Simulation summary

[the study of a defect (r2SCAN+rVV10, against HSE06's band edges)] Ba3Ge2S7 [P21/c], K on Ba's site: dopant's formation energy in mid-gap = -0.44 eV
[the study of a defect (r2SCAN, against HSE06's band edges)] ZnGaAsS [R3m], Li on Zn's site: dopant's formation energy in mid-gap = -0.19 eV